First-principles data

When W4Fe2Ge (I4/mmm) is calculated with r2SCAN, the density is 14.98 g/cm³, the energy above competing phases is 53 meV/atom, the cohesive energy is 6.42 eV/atom and the states at Fermi level is 0.47 per eV per atom.
We ran r²SCAN+rVV10 on Zn2Nb2Se5 (Pca21) and found that its energy of formation is -0.87 eV/atom.
When a (100) slab of ThWN3 (Pnma) is calculated with r2SCAN, the surface energy is 1.58 J/m2.
We ran r2SCAN on SrTiC (P21/m) and found that its density is 3.23 g/cm³, its cohesive energy is 5.27 eV/atom and its states at Fermi level is 0.36 per eV per atom.
When Al3NbO6 (R-3m) is calculated with r2SCAN, the net moment is 0.00 μB/atom.
We ran r2SCAN on La2AgIn (Fm-3m) and found that its density is 6.96 g/cm³, its energy above competing phases is 18 meV/atom, its cohesive energy is 3.74 eV/atom and its states at Fermi level is 0.83 per eV per atom.
When Y3Ni2Al3O12 (R-3) is calculated with r2SCAN (remark: the magnetic order is undecided), the net moment is 0.10 μB/atom.
When Mn3Co2Ge5 (P-3m1) is calculated with r2SCAN, the calculated band gap is 0.00 eV.
When GaGeAs2 (Cm) is calculated with r2SCAN, the bulk modulus is 47 GPa.
We ran r2SCAN on ZrMo2O5 (Pm-3n) and found that its largest atomic moment is 0.45 μB, its magnetisation is 0.00 T, its size of the spin polarisation at Fermi level is 0.00 % and its lead of parallel spins over the best other order is -5 meV per magnetic atom.
We ran r2SCAN on the (100) surface of Mn3IrAl (P212121) and found that its work function is 4.06 eV.
We ran r2SCAN on Fe3Co3Zn2 (Amm2) and found that its energy of formation is -0.08 eV/atom.